Interstitial Sn (Sn_i) in calcium orthostannate (Ca2SnO4) (Pbam, No. 55) was studied in r2SCAN with HSE06 band edges, where its zero-phonon line for hole capture in charge state +3 equals 2.51 eV, its relaxation energy for hole capture in charge state +3 equals 1.57 eV, its mean energy of the phonons coupled to hole capture by a centre of charge +3 equals 50 meV, its Huang–Rhys factor S (lower bound, hole capture, q = +3) equals 31.2, its classical energy barrier for hole capture by multiphonon emission at charge +3 equals 0.14 eV and its free-to-bound emission peak (radiative hole capture, initial q = +3) equals 0.95 eV.
The (101) surface of D022 Pd3V (I4/mmm, No. 139) (terminated by Pd over V) was studied in r2SCAN, where its vacuum work function equals 4.19 eV.
Within HSE06, interstitial Cd (Cd_i) in ordered Mg0.2Cd0.8Te (I-4m2, No. 119) (remark: further charges may be stable) is found to have a transition level ε(2+/1+) measured from the VBM of 1.55 eV, a transition level ε(2+/1+) measured down from the CBM of 0.31 eV, a transition level ε(1+/0) measured from the VBM of 1.71 eV and a transition level ε(1+/0) measured down from the CBM of 0.15 eV.
O substituting for Sb (O_Sb) in ordered AlSb0.25As0.75 (P-43m, No. 215) was studied in r2SCAN+rVV10 with HSE06 band edges, where its zero-phonon line for hole capture in charge state 0 equals 1.15 eV, its relaxation energy for hole capture in charge state 0 equals 0.44 eV, its mean energy of the phonons coupled to hole capture by a centre of charge 0 equals 32 meV, its Huang–Rhys factor S (lower bound, hole capture, q = 0) equals 13.7, its classical energy barrier for hole capture by multiphonon emission at charge 0 equals 0.29 eV and its free-to-bound emission peak (radiative hole capture, initial q = 0) equals 0.71 eV.
Sn as a dilute alloying solute in CuPt7 (Fm-3m, No. 225) was studied in r2SCAN (remark: it replaces Cu), where its ΔH_sol at saturation equals 0.17 eV and its volume difference relative to the pure host equals 7.1 Å³ per solute atom.
Si substituting for vanadium (Si_V) in VCu2RbS4 (Ama2, No. 40) (at the allowed chemical potentials that minimize its formation energy) was studied in r2SCAN with HSE06 band edges (remark: further charges may be stable), where its E_form (E_F at midgap) equals 0.45 eV.
Within r2SCAN, the (001) surface of Cu2BaF8 (C2, No. 5) (terminated by F over F) is found to have an average surface stress (f_xx + f_yy)/2 (positive in tension) of 0.4 N/m.
Within r2SCAN, the (111) surface of GaCoFeTi (F-43m, No. 216) (terminated by Ti over Co) is found to have a vacuum work function of 3.36 eV.
The (10-10) surface of HP-SnPdLa (terminated by a half-occupied layer of SnPdLa over Sn) was studied in r2SCAN, where its average surface stress (f_xx + f_yy)/2 (positive in tension) equals 1.0 N/m.
Within r2SCAN, the complex formed by Mg substituting for Ga and S substituting for As (Mg_Ga–S_As) in zinc-blende gallium(III) arsenide is found to have a lowest total energy found for defects 4.7 Å apart minus that of the nearest pair in the 0 charge state of 0.60 eV.
A vacancy on the H sublattice (V_H) in C6H3N2SBr (P-1, No. 2) (2i site, fractional coordinates 0.16, 0.39, 0.13, in equilibrium with the competing phases the host would decompose into) was studied in r2SCAN+rVV10 with HSE06 band edges (remark: further charges may be stable), where its E_form (E_F at midgap) equals 1.80 eV.
Al on the Ga site (Al_Ga) in luzonite Ga0.75Al0.25As (at the allowed chemical potentials that minimize its formation energy) was studied in r2SCAN with HSE06 band edges, where its E_form at the VBM (q = 0) equals 0.02 eV.
Al as a dilute alloying solute in PbCdEu (P63mc, No. 186) was studied in r2SCAN (remark: it replaces Pb), where its ΔH_sol at saturation equals -0.01 eV and its volume difference relative to the pure host equals -11.2 Å³ per solute atom.
Within r2SCAN+rVV10, a neutral O vacancy in CaB2O(OH)6·2H2O (P-1) (site 2i at 0.36 0.91 0.35, O-rich) is found to have an unrelaxed defect formation energy of 6.68 eV and a change in net magnetisation of 0.0 μB.
A configurationally random alloy of Sn0.25Cd0.75Se (P63mc, No. 186) was studied in HSE06 (remark: The cell didn't keep the structure that is given, since its atoms moved up to 1.1 Å from their sites, so its values are those of a distorted form), where its computed band-gap energy (incl. SOC) equals 1.42 eV.
Within r2SCAN+rVV10, RhBa4Se (C2/m, No. 12) is found to have a formation enthalpy of -0.84 eV atom⁻¹.
Li on Zn's site in AgZnInTe3 (Cm) was studied in r2SCAN+rVV10 with HSE06 band edges, where its transition level ε(0/1−) measured from the VBM equals 0.03 eV and its transition level ε(0/1−) measured down from the CBM equals 0.99 eV.
Within r2SCAN with HSE06 band edges, Er substituting for Zn (Er_Zn) in wurtzite zinc(II) oxide (P63mc, No. 186) (at the allowed chemical potentials that minimize its formation energy) (remark: further charges may be stable) is found to have an E_form (E_F at midgap) of -0.22 eV.
The (110) surface of rock-salt thulium antimonide (terminated by a half-occupied layer of TmSb over TmSb) was studied in r2SCAN+rVV10, where its average surface stress (f_xx + f_yy)/2 (positive in tension) equals 0.7 N/m.
Li on Sr's site in tetragonal SrTiO3 (I4/mcm) (in the growth that favours it most) was studied in r2SCAN with HSE06 band edges (remark: By its imaginary polar vibration the perfect crystal would distort at 0 K, and these numbers are for the undistorted form), where its E_form (E_F at midgap) equals 1.09 eV.
Within r2SCAN+rVV10 with HSE06 band edges, F substituting for S (F_S) in MgPSeS2 (C2/m, No. 12) is found to have a number of unpaired electrons in the +1 charge state of 0.00, a number of unpaired electrons in the 0 charge state of 1 and a number of unpaired electrons in the -1 charge state of 0.00.
SnP2Se6 (R3, No. 146) was studied in HSE06, where its computed bandgap in the monolayer limit equals 1.60 eV.
The (001) surface of AgTiF6 (P-1) (ending in half a plane of Ag over 2 F, from the bulk band edges) was studied in r2SCAN, where its ionisation energy equals 9.29 eV.
The (02-21) surface of IrSrBa3O6 (R-3c, No. 167) (terminated by O over BaSrO (out of BaSrO2) and O, from the bulk band edges) was studied in r2SCAN, where its ionisation energy equals 2.45 eV.